DFT results

- Gd₀.₈₇₅Y₀.₁₂₅VO₃ [Pnma], random alloy: r²SCAN+U ⟨dNN(Gd–O)⟩ 2.45 angstrom, ⟨dNN(Y–O)⟩ 2.43 angstrom
- CdZnS (Cd content 62.5%) [P6₃mc], random alloy: r²SCAN+rVV10 ⟨dNN(Cd–S)⟩ 2.52 angstrom, ⟨dNN(Zn–S)⟩ 2.35 angstrom
- (Y₀.₁₀₄Sc₀.₈₉₆)₂O₃ [Ia3̄], random alloy: DFT-r2SCAN ⟨dNN(Y–O)⟩ 2.23 angstrom, ⟨dNN(Sc–O)⟩ 2.13 angstrom
- NiMn₀.₇₅Cu₀.₂₅F₆ [R3̄], random alloy: r²SCAN+U ⟨dNN(Mn–F)⟩ 1.82 angstrom, ⟨dNN(Cu–F)⟩ 1.88 angstrom
- NiW₀.₈₇₅Mo₀.₁₂₅O₄ [P2/c], random alloy: r²SCAN+U ⟨dNN(W–O)⟩ 1.94 angstrom, ⟨dNN(Mo–O)⟩ 1.94 angstrom
- Ga₀.₆₂₅V₀.₃₇₅N [P6₃mc], random alloy: DFT-r2SCAN ⟨dNN(Ga–N)⟩ 1.95 angstrom, ⟨dNN(V–N)⟩ 1.98 angstrom
- RhAlIn (In content 76.7%) [Pm3̄m], random alloy: DFT-r2SCAN ⟨dNN(Rh–Al)⟩ 2.67 angstrom, ⟨dNN(Rh–In)⟩ 2.76 angstrom
- Cu₂Hg₀.₂₅Mn₀.₇₅SnS₄ [I4̄2m], random alloy: DFT-r2SCAN ⟨dNN(Hg–S)⟩ 2.55 angstrom, ⟨dNN(Mn–S)⟩ 2.42 angstrom
- Ba4Nb0.5Ta1.5O9 [P63/m], random alloy: DFT-r2SCAN ⟨dNN(Nb–O)⟩ 2.03 angstrom, ⟨dNN(Ta–O)⟩ 2.02 angstrom
- Sc₀.₇₅Mg₀.₂₅Pd₃ [Pm3̄m], random alloy: DFT-r2SCAN ⟨dNN(Sc–Pd)⟩ 2.80 angstrom, ⟨dNN(Mg–Pd)⟩ 2.80 angstrom
- La₀.₂₅Y₀.₇₅VO₄ [I4₁/amd], random alloy: DFT-r2SCAN ⟨dNN(La–O)⟩ 2.48 angstrom, ⟨dNN(Y–O)⟩ 2.38 angstrom
- CaZr₀.₅Rh₀.₅O₃ [Pnma], random alloy: DFT-r2SCAN ⟨dNN(Zr–O)⟩ 2.08 angstrom, ⟨dNN(Rh–O)⟩ 2.01 angstrom
- Hf₂Ge₀.₂₅Si₀.₇₅ [I4/mcm], random alloy: DFT-r2SCAN ⟨dNN(Hf–Ge)⟩ 2.81 angstrom, ⟨dNN(Hf–Si)⟩ 2.80 angstrom, mean nearest-neighbour Ge–Ge distance 2.67 angstrom, ⟨dNN(Ge–Si)⟩ 2.62 angstrom, mean nearest-neighbour Si–Si distance 2.58 angstrom
- Bi1.75Cr0.25Te3 [R-3m], random alloy: r²SCAN+rVV10 ⟨dNN(Bi–Te)⟩ 3.16 angstrom, ⟨dNN(Cr–Te)⟩ 2.82 angstrom
- Fe₀.₂₅Co₀.₇₅Si [P2₁3], random alloy: DFT-r2SCAN mean nearest-neighbour Fe–Fe distance 2.72 angstrom, ⟨dNN(Fe–Co)⟩ 2.70 angstrom, ⟨dNN(Fe–Si)⟩ 2.36 angstrom, mean nearest-neighbour Co–Co distance 2.70 angstrom, ⟨dNN(Co–Si)⟩ 2.36 angstrom
- Ni₀.₅Ca₀.₅Nb₂O₆ [Pbcn], random alloy: r²SCAN+U ⟨dNN(Ni–O)⟩ 2.11 angstrom, ⟨dNN(Ca–O)⟩ 2.30 angstrom